Relaxed structures from a DFT study of HCO adsorbed on Ir(211) precovered with 1.6 acac per nm²

They can include metastable forms and reference structures, such as a clean host or a free molecule. Learned potentials proposed many of the starting structures, and made any amorphous part.

A slab (C16H22Ir120O7), relaxed in rev-vdW-DF2 with the first 60 atoms held:
165
Lattice="13.643 0 0 -2.7286 13.3674 0 0 0 27.5" pbc="T T F"
Ir 6.822 0 6
Ir -0.273 1.337 6
Ir 6.276 2.674 6
Ir -0.819 4.01 6
Ir 5.73 5.347 6
Ir -1.364 6.684 6
Ir 5.184 8.02 6
Ir -1.91 9.357 6
Ir 4.639 10.694 6
Ir -2.456 12.031 6
Ir 2.183 0.446 6.788
Ir 8.732 1.782 6.788
Ir 1.637 3.119 6.788
Ir 8.186 4.456 6.788
Ir 1.091 5.792 6.788
Ir 7.64 7.129 6.788
Ir 0.546 8.466 6.788
Ir 7.094 9.803 6.788
Ir 0 11.139 6.788
Ir 6.549 12.476 6.788
Ir 11.187 0.891 7.575
Ir 4.093 2.228 7.575
Ir 10.642 3.565 7.575
Ir 3.547 4.901 7.575
Ir 10.096 6.238 7.575
Ir 3.002 7.575 7.575
Ir 9.55 8.912 7.575
Ir 2.456 10.248 7.575
Ir 9.004 11.585 7.575
Ir 1.91 12.922 7.575
Ir 0 0 8.363
Ir 6.549 1.337 8.363
Ir -0.546 2.674 8.363
Ir 6.003 4.01 8.363
Ir -1.091 5.347 8.363
Ir 5.457 6.684 8.363
Ir -1.637 8.02 8.363
Ir 4.912 9.357 8.363
Ir -2.183 10.694 8.363
Ir 4.366 12.031 8.363
Ir 9.004 0.446 9.151
Ir 1.91 1.782 9.151
Ir 8.459 3.119 9.151
Ir 1.364 4.456 9.151
Ir 7.913 5.792 9.151
Ir 0.819 7.129 9.151
Ir 7.367 8.466 9.151
Ir 0.273 9.803 9.151
Ir 6.822 11.139 9.151
Ir -0.273 12.476 9.151
Ir 4.366 0.891 9.938
Ir 10.914 2.228 9.938
Ir 3.82 3.565 9.938
Ir 10.369 4.901 9.938
Ir 3.274 6.238 9.938
Ir 9.823 7.575 9.938
Ir 2.729 8.912 9.938
Ir 9.277 10.248 9.938
Ir 2.183 11.585 9.938
Ir 8.732 12.922 9.938
Ir 13.343 1.334 10.716
Ir 6.248 2.674 10.716
Ir 12.787 4.001 10.717
Ir 5.699 5.341 10.724
Ir 12.254 6.685 10.714
Ir 5.157 8.014 10.719
Ir 11.701 9.349 10.717
Ir 4.608 10.686 10.721
Ir 11.159 12.03 10.715
Ir 4.066 13.363 10.713
Ir 7.068 9.796 11.447
Ir 2.161 0.444 11.452
Ir 8.712 1.781 11.451
Ir 1.606 3.115 11.459
Ir 8.163 4.451 11.459
Ir 1.059 5.783 11.466
Ir 7.614 7.129 11.461
Ir 0.528 8.469 11.461
Ir -0.036 11.131 11.457
Ir 6.517 12.473 11.458
Ir 11.193 0.894 12.3
Ir 4.098 2.236 12.296
Ir 3.559 4.891 12.338
Ir 10.109 6.242 12.28
Ir 3.014 7.565 12.264
Ir 9.554 8.913 12.327
Ir 2.464 10.278 12.302
Ir 9.008 11.579 12.268
Ir 1.91 12.92 12.264
Ir 10.646 3.56 12.351
Ir 0.014 0 13.118
Ir 6.543 1.337 13.1
Ir -0.543 2.681 13.139
Ir 6.021 4.008 13.136
Ir 12.55 5.341 13.084
Ir 5.469 6.686 13.137
Ir -1.614 8.025 13.114
Ir 4.902 9.35 13.131
Ir -2.181 10.688 13.115
Ir 4.377 12.031 13.13
Ir 7.891 5.783 13.749
Ir 8.944 0.462 13.764
Ir 1.85 1.788 13.765
Ir 8.448 3.114 13.776
Ir 1.347 4.452 13.785
Ir 0.788 7.118 13.771
Ir 7.343 8.484 13.78
Ir 0.268 9.82 13.791
Ir 6.776 11.114 13.759
Ir -0.312 12.456 13.763
Ir 4.282 0.867 14.535
Ir 3.2 6.217 14.55
Ir 8.644 12.894 14.538
Ir 10.852 2.188 14.564
Ir 3.756 3.536 14.559
Ir 9.759 7.576 14.578
Ir 2.649 8.855 14.572
Ir 9.176 10.248 14.572
Ir 2.101 11.586 14.576
Ir 10.276 4.876 14.65
O 11.896 5.41 15.998
H 7.255 0.748 16.285
C 3.046 8.2 16.348
H -2.047 12.707 16.294
C 5.166 0.295 16.396
O 9.262 5.354 16.4
O 9.626 10.932 16.423
O 2.583 12.307 16.403
C 9.502 12.291 16.408
C 11.832 6.549 16.544
O 3.284 6.957 16.539
C 10.637 7.369 16.523
C 3.782 0.811 16.589
O 10.802 1.877 16.632
O 3.7 3.221 16.629
C 9.332 6.686 16.562
H -0.161 7.86 16.62
C 8.129 12.834 16.587
H 13.341 0.743 16.801
H 6.25 2.133 16.794
H 3.085 0.026 16.909
C 6.378 1.045 16.881
H 7.239 6.998 16.918
H 7.407 12.064 16.89
C 10.727 13.021 16.892
H 10.706 8.336 17.03
C 10.615 0.768 17.211
C 3.51 2.111 17.201
C -0.586 7.046 17.241
H 3.123 8.848 17.247
H 0.164 6.25 17.326
C 8.204 7.274 17.368
H 8.282 8.368 17.419
H 6.563 0.78 17.938
H 10.914 12.752 17.949
H -0.826 7.474 18.225
H 8.238 6.857 18.39
H 1.858 1.841 18.509
H 9.073 0.351 18.617
C 10.079 0.805 18.609
C 2.918 2.146 18.578
H 10.01 1.838 18.968
H 2.963 3.161 18.988
H 3.417 1.431 19.248
H 10.704 0.2 19.284

A slab (C16H22Ir120O7), relaxed in rev-vdW-DF2 with the first 60 atoms held:
165
Lattice="13.643 0 0 -2.7286 13.3674 0 0 0 27.5" pbc="T T F"
Ir 6.822 0 6
Ir -0.273 1.337 6
Ir 6.276 2.674 6
Ir -0.819 4.01 6
Ir 5.73 5.347 6
Ir -1.364 6.684 6
Ir 5.184 8.02 6
Ir -1.91 9.357 6
Ir 4.639 10.694 6
Ir -2.456 12.031 6
Ir 2.183 0.446 6.788
Ir 8.732 1.782 6.788
Ir 1.637 3.119 6.788
Ir 8.186 4.456 6.788
Ir 1.091 5.792 6.788
Ir 7.64 7.129 6.788
Ir 0.546 8.466 6.788
Ir 7.094 9.803 6.788
Ir 0 11.139 6.788
Ir 6.549 12.476 6.788
Ir 11.187 0.891 7.575
Ir 4.093 2.228 7.575
Ir 10.642 3.565 7.575
Ir 3.547 4.901 7.575
Ir 10.096 6.238 7.575
Ir 3.002 7.575 7.575
Ir 9.55 8.912 7.575
Ir 2.456 10.248 7.575
Ir 9.004 11.585 7.575
Ir 1.91 12.922 7.575
Ir 0 0 8.363
Ir 6.549 1.337 8.363
Ir -0.546 2.674 8.363
Ir 6.003 4.01 8.363
Ir -1.091 5.347 8.363
Ir 5.457 6.684 8.363
Ir -1.637 8.02 8.363
Ir 4.912 9.357 8.363
Ir -2.183 10.694 8.363
Ir 4.366 12.031 8.363
Ir 9.004 0.446 9.151
Ir 1.91 1.782 9.151
Ir 8.459 3.119 9.151
Ir 1.364 4.456 9.151
Ir 7.913 5.792 9.151
Ir 0.819 7.129 9.151
Ir 7.367 8.466 9.151
Ir 0.273 9.803 9.151
Ir 6.822 11.139 9.151
Ir -0.273 12.476 9.151
Ir 4.366 0.891 9.938
Ir 10.914 2.228 9.938
Ir 3.82 3.565 9.938
Ir 10.369 4.901 9.938
Ir 3.274 6.238 9.938
Ir 9.823 7.575 9.938
Ir 2.729 8.912 9.938
Ir 9.277 10.248 9.938
Ir 2.183 11.585 9.938
Ir 8.732 12.922 9.938
Ir 6.794 0.001 10.713
Ir 13.342 1.332 10.713
Ir 6.247 2.671 10.723
Ir 12.804 4.01 10.711
Ir 5.707 5.343 10.714
Ir 12.245 6.676 10.717
Ir 5.152 8.014 10.721
Ir 11.704 9.355 10.722
Ir 4.615 10.687 10.71
Ir 11.157 12.02 10.719
Ir 8.705 1.775 11.447
Ir 6.527 12.466 11.447
Ir 2.15 0.441 11.459
Ir 1.622 3.113 11.459
Ir 8.165 4.454 11.451
Ir 1.056 5.789 11.472
Ir 7.608 7.133 11.485
Ir 0.51 8.458 11.459
Ir 7.069 9.792 11.485
Ir -0.024 11.139 11.454
Ir 11.187 0.88 12.295
Ir 4.111 2.196 12.301
Ir 10.65 3.562 12.265
Ir 3.558 4.907 12.266
Ir 10.109 6.228 12.321
Ir 3.013 7.582 12.338
Ir 9.545 8.911 12.291
Ir 2.459 10.243 12.266
Ir 9.01 11.597 12.345
Ir 1.914 12.929 12.296
Ir 13.641 0.003 13.108
Ir 6.564 1.34 13.145
Ir -0.519 2.685 13.1
Ir 5.999 4.015 13.138
Ir 12.546 5.352 13.13
Ir 5.462 6.67 13.111
Ir -1.627 8.011 13.124
Ir 4.918 9.362 13.106
Ir -2.165 10.697 13.137
Ir 4.361 12.036 13.108
Ir 8.41 3.113 13.748
Ir 8.962 0.426 13.762
Ir 1.886 1.776 13.78
Ir 1.33 4.452 13.779
Ir 7.924 5.773 13.777
Ir 0.827 7.146 13.795
Ir 7.341 8.454 13.834
Ir 0.232 9.787 13.763
Ir 6.767 11.174 13.769
Ir -0.331 12.492 13.768
Ir 10.864 2.24 14.513
Ir 9.794 7.557 14.549
Ir 2.094 11.571 14.531
Ir 4.302 0.881 14.556
Ir 3.727 3.578 14.569
Ir 10.288 4.854 14.592
Ir 3.204 6.225 14.557
Ir 2.647 8.924 14.588
Ir 9.196 10.234 14.59
Ir 8.692 12.941 14.58
O 6.8 8.42 15.905
H 0.531 1.39 16.343
C 3.839 4.328 16.35
H 5.069 11.551 16.287
O 3.167 9.681 16.39
C 2.99 11.033 16.386
C 11.676 2.284 16.48
C 10.344 2.866 16.548
H 12.508 2.995 16.534
O 10.297 4.235 16.513
O 3.598 5.569 16.534
O 9.913 7.996 16.49
C 9.824 9.346 16.533
H -2.522 13.011 16.502
O 4.217 0.558 16.634
C 12.076 0.877 16.558
H -1.721 9.786 16.572
C 8.501 9.991 16.586
C 1.593 11.514 16.588
O 8.513 13.235 16.665
C -0.105 0.64 16.84
H 8.229 2.568 16.765
C 7.294 9.171 16.776
H 4.015 12.898 16.788
H 0.916 10.711 16.907
C 4.178 11.816 16.878
H 9.226 1.121 17.145
C 9.167 2.215 17.22
C 11.021 10.007 17.165
H 8.491 10.928 17.156
H 10.886 11.093 17.234
C 1.286 12.807 17.192
H 4.141 3.755 17.252
H 0.05 0.725 17.932
H 4.366 11.56 17.937
H 5.606 8.784 18.038
C 6.623 9.19 18.114
H 11.163 9.589 18.178
H 9.166 2.509 18.284
H 6.608 10.209 18.525
H -0.361 12.379 18.473
C 0.648 12.822 18.549
H 7.216 8.567 18.807
H 3.288 0.482 18.923
H 1.214 12.201 19.259

A slab (C16H22Ir120O7), relaxed in rev-vdW-DF2 with the first 60 atoms held:
165
Lattice="13.643 0 0 -2.7286 13.3674 0 0 0 27.5" pbc="T T F"
Ir 6.822 0 6
Ir -0.273 1.337 6
Ir 6.276 2.674 6
Ir -0.819 4.01 6
Ir 5.73 5.347 6
Ir -1.364 6.684 6
Ir 5.184 8.02 6
Ir -1.91 9.357 6
Ir 4.639 10.694 6
Ir -2.456 12.031 6
Ir 2.183 0.446 6.788
Ir 8.732 1.782 6.788
Ir 1.637 3.119 6.788
Ir 8.186 4.456 6.788
Ir 1.091 5.792 6.788
Ir 7.64 7.129 6.788
Ir 0.546 8.466 6.788
Ir 7.094 9.803 6.788
Ir 0 11.139 6.788
Ir 6.549 12.476 6.788
Ir 11.187 0.891 7.575
Ir 4.093 2.228 7.575
Ir 10.642 3.565 7.575
Ir 3.547 4.901 7.575
Ir 10.096 6.238 7.575
Ir 3.002 7.575 7.575
Ir 9.55 8.912 7.575
Ir 2.456 10.248 7.575
Ir 9.004 11.585 7.575
Ir 1.91 12.922 7.575
Ir 0 0 8.363
Ir 6.549 1.337 8.363
Ir -0.546 2.674 8.363
Ir 6.003 4.01 8.363
Ir -1.091 5.347 8.363
Ir 5.457 6.684 8.363
Ir -1.637 8.02 8.363
Ir 4.912 9.357 8.363
Ir -2.183 10.694 8.363
Ir 4.366 12.031 8.363
Ir 9.004 0.446 9.151
Ir 1.91 1.782 9.151
Ir 8.459 3.119 9.151
Ir 1.364 4.456 9.151
Ir 7.913 5.792 9.151
Ir 0.819 7.129 9.151
Ir 7.367 8.466 9.151
Ir 0.273 9.803 9.151
Ir 6.822 11.139 9.151
Ir -0.273 12.476 9.151
Ir 4.366 0.891 9.938
Ir 10.914 2.228 9.938
Ir 3.82 3.565 9.938
Ir 10.369 4.901 9.938
Ir 3.274 6.238 9.938
Ir 9.823 7.575 9.938
Ir 2.729 8.912 9.938
Ir 9.277 10.248 9.938
Ir 2.183 11.585 9.938
Ir 8.732 12.922 9.938
Ir 6.793 -0.001 10.713
Ir 13.343 1.335 10.717
Ir 6.248 2.672 10.716
Ir 12.796 4.009 10.713
Ir 5.696 5.34 10.72
Ir 12.245 6.677 10.721
Ir 5.16 8.018 10.721
Ir 11.705 9.353 10.714
Ir 4.609 10.683 10.72
Ir 11.154 12.028 10.715
Ir 2.151 0.443 11.458
Ir 8.711 1.783 11.451
Ir 1.615 3.117 11.453
Ir 8.159 4.454 11.457
Ir 1.06 5.786 11.464
Ir 7.615 7.124 11.459
Ir 0.518 8.464 11.466
Ir 7.074 9.801 11.46
Ir -0.025 11.132 11.45
Ir 6.513 12.47 11.45
Ir 11.189 0.887 12.264
Ir 4.096 2.236 12.298
Ir 10.647 3.568 12.299
Ir 3.555 4.891 12.338
Ir 3.018 7.564 12.268
Ir 9.56 8.914 12.279
Ir 2.465 10.276 12.296
Ir 9.01 11.587 12.329
Ir 1.912 12.919 12.266
Ir 10.103 6.234 12.352
Ir 6.564 1.339 13.12
Ir -0.544 2.682 13.112
Ir 6 4.011 13.126
Ir -1.082 5.343 13.139
Ir 5.467 6.681 13.133
Ir -1.629 8.022 13.089
Ir 4.915 9.362 13.137
Ir -2.172 10.688 13.106
Ir 4.365 12.026 13.114
Ir -2.718 13.365 13.127
Ir 7.342 8.455 13.749
Ir 8.964 0.424 13.759
Ir 1.853 1.79 13.765
Ir 8.395 3.131 13.764
Ir 1.337 4.45 13.782
Ir 7.905 5.79 13.78
Ir 0.787 7.119 13.776
Ir 0.275 9.822 13.784
Ir 6.796 11.158 13.78
Ir -0.314 12.454 13.763
Ir 4.286 0.866 14.536
Ir 10.826 2.2 14.539
Ir 3.2 6.214 14.55
Ir 3.748 3.537 14.561
Ir 10.31 4.86 14.562
Ir 2.652 8.855 14.572
Ir 9.211 10.249 14.579
Ir 2.096 11.583 14.574
Ir 8.636 12.923 14.572
Ir 9.726 7.549 14.65
O 11.339 8.073 16.005
H 7.242 0.703 16.287
H 0.139 2.05 16.304
C 3.045 8.195 16.349
C 5.15 0.277 16.404
O 11.823 0.252 16.42
C 11.689 1.61 16.406
O 8.708 8.033 16.396
O 2.552 12.287 16.414
O 3.286 6.954 16.537
C 10.093 10.041 16.523
H -0.555 10.284 16.518
C 3.775 0.814 16.586
C 10.309 2.137 16.59
O 3.704 3.224 16.633
O 10.253 4.548 16.628
C 11.28 9.211 16.555
C 8.782 9.364 16.557
H 6.251 2.101 16.797
H 12.783 3.439 16.813
H 3.058 0.041 16.894
C 6.372 1.012 16.888
H 9.603 1.357 16.902
C 12.905 2.35 16.897
H 6.692 9.691 16.912
H 10.163 11.007 17.033
C 3.528 2.115 17.211
C 10.037 3.438 17.198
H 3.118 8.842 17.25
C -1.132 9.686 17.256
C 7.658 9.956 17.367
H 7.743 11.05 17.423
H -0.504 8.836 17.549
H 6.561 0.742 17.943
H 13.083 2.081 17.955
H -1.363 10.331 18.114
H 8.333 3.239 18.447
H 7.688 9.533 18.386
H 1.988 1.702 18.622
C 2.998 2.147 18.612
C 9.405 3.483 18.556
H 2.939 3.178 18.978
H 9.485 4.49 18.981
H 9.844 2.734 19.23
H 3.621 1.534 19.281

A slab (C16H22Ir120O7), relaxed in rev-vdW-DF2 with the first 60 atoms held:
165
Lattice="13.643 0 0 -2.7286 13.3674 0 0 0 27.5" pbc="T T F"
Ir 6.822 0 6
Ir -0.273 1.337 6
Ir 6.276 2.674 6
Ir -0.819 4.01 6
Ir 5.73 5.347 6
Ir -1.364 6.684 6
Ir 5.184 8.02 6
Ir -1.91 9.357 6
Ir 4.639 10.694 6
Ir -2.456 12.031 6
Ir 2.183 0.446 6.788
Ir 8.732 1.782 6.788
Ir 1.637 3.119 6.788
Ir 8.186 4.456 6.788
Ir 1.091 5.792 6.788
Ir 7.64 7.129 6.788
Ir 0.546 8.466 6.788
Ir 7.094 9.803 6.788
Ir 0 11.139 6.788
Ir 6.549 12.476 6.788
Ir 11.187 0.891 7.575
Ir 4.093 2.228 7.575
Ir 10.642 3.565 7.575
Ir 3.547 4.901 7.575
Ir 10.096 6.238 7.575
Ir 3.002 7.575 7.575
Ir 9.55 8.912 7.575
Ir 2.456 10.248 7.575
Ir 9.004 11.585 7.575
Ir 1.91 12.922 7.575
Ir 0 0 8.363
Ir 6.549 1.337 8.363
Ir -0.546 2.674 8.363
Ir 6.003 4.01 8.363
Ir -1.091 5.347 8.363
Ir 5.457 6.684 8.363
Ir -1.637 8.02 8.363
Ir 4.912 9.357 8.363
Ir -2.183 10.694 8.363
Ir 4.366 12.031 8.363
Ir 9.004 0.446 9.151
Ir 1.91 1.782 9.151
Ir 8.459 3.119 9.151
Ir 1.364 4.456 9.151
Ir 7.913 5.792 9.151
Ir 0.819 7.129 9.151
Ir 7.367 8.466 9.151
Ir 0.273 9.803 9.151
Ir 6.822 11.139 9.151
Ir -0.273 12.476 9.151
Ir 4.366 0.891 9.938
Ir 10.914 2.228 9.938
Ir 3.82 3.565 9.938
Ir 10.369 4.901 9.938
Ir 3.274 6.238 9.938
Ir 9.823 7.575 9.938
Ir 2.729 8.912 9.938
Ir 9.277 10.248 9.938
Ir 2.183 11.585 9.938
Ir 8.732 12.922 9.938
Ir 6.797 0.001 10.713
Ir 13.338 1.331 10.718
Ir 6.252 2.672 10.723
Ir 12.794 4.009 10.717
Ir 5.698 5.336 10.718
Ir 12.253 6.679 10.721
Ir 5.157 8.017 10.716
Ir 11.706 9.349 10.714
Ir 4.611 10.684 10.72
Ir 11.161 12.033 10.708
Ir 7.073 9.793 11.445
Ir 2.149 0.441 11.461
Ir 8.709 1.792 11.484
Ir 1.604 3.114 11.464
Ir 8.163 4.446 11.484
Ir 1.066 5.785 11.461
Ir 7.61 7.119 11.452
Ir 0.522 8.466 11.462
Ir -0.023 11.133 11.45
Ir 6.518 12.474 11.456
Ir 11.197 0.882 12.323
Ir 4.101 2.233 12.303
Ir 10.637 3.567 12.293
Ir 3.556 4.888 12.343
Ir 10.104 6.252 12.34
Ir 3.015 7.564 12.268
Ir 9.55 8.898 12.291
Ir 2.469 10.275 12.298
Ir 9.012 11.584 12.264
Ir 1.913 12.921 12.266
Ir 6.559 1.327 13.111
Ir 13.093 2.683 13.122
Ir 6.016 4.013 13.121
Ir -1.075 5.349 13.128
Ir 5.453 6.686 13.134
Ir -1.615 8.028 13.12
Ir 4.912 9.359 13.14
Ir -2.167 10.698 13.09
Ir 4.366 12.039 13.124
Ir 10.911 13.365 13.142
Ir 6.77 11.129 13.75
Ir 9.012 0.426 13.778
Ir 1.852 1.787 13.769
Ir 8.442 3.117 13.842
Ir 1.341 4.452 13.786
Ir 7.864 5.828 13.767
Ir 0.787 7.116 13.776
Ir 7.323 8.454 13.764
Ir 0.267 9.819 13.781
Ir -0.313 12.454 13.759
Ir 4.279 0.858 14.547
Ir 10.886 2.21 14.549
Ir 9.22 10.259 14.508
Ir 3.756 3.531 14.565
Ir 10.314 4.908 14.575
Ir 3.199 6.213 14.555
Ir 9.79 7.602 14.577
Ir 2.651 8.854 14.572
Ir 2.085 11.578 14.57
Ir 8.65 12.874 14.589
O 7.879 3.272 15.932
C 3.055 8.203 16.349
H -1.108 9.288 16.345
H 7.16 0.546 16.432
C 5.047 0.193 16.459
O 10.84 2.559 16.516
C 10.907 3.902 16.548
H -0.596 4.076 16.525
O 3.305 6.963 16.539
C 10.052 10.279 16.463
C 8.735 10.893 16.548
H 10.902 10.969 16.509
O 2.395 12.201 16.454
O 8.718 12.264 16.512
C 3.694 0.792 16.575
O 3.702 3.204 16.64
C 9.691 4.714 16.614
H -1.496 7.564 16.586
C 10.419 8.86 16.553
C 8.346 4.151 16.703
O 9.551 7.878 16.657
H 2.924 0.053 16.838
H 6.615 10.652 16.785
H 6.198 1.955 16.934
C 11.867 8.586 16.868
C 6.273 0.865 17
C 12.195 4.443 17.115
H 12.212 5.539 17.122
H 7.573 9.177 17.148
C 3.479 2.097 17.207
H 9.808 5.657 17.16
H 3.125 8.853 17.246
C 7.547 10.271 17.228
H 7.333 5.791 17.578
H 6.443 4.241 17.706
C 7.435 4.705 17.757
H -1.628 8.718 17.956
H 6.413 0.56 18.053
H 12.305 4.071 18.149
H 7.564 10.559 18.294
H 1.85 1.829 18.543
C 2.909 2.137 18.592
H 7.875 4.586 18.759
H 2.962 3.152 19.001
H 3.42 1.422 19.253
